crystal  symmetry  case  functional  remark  barrier for electrons from silicon by G0W0 at the most stable face [eV]
orthorhombic Cs3AuI2  Amm2  (100) surface  band alignment in G0W0 (on r²SCAN's bands)  about 3.1 eV less on a face of like energy; a learned potential puts a cut that couldn't be used 0.07 J/m² lower  4.55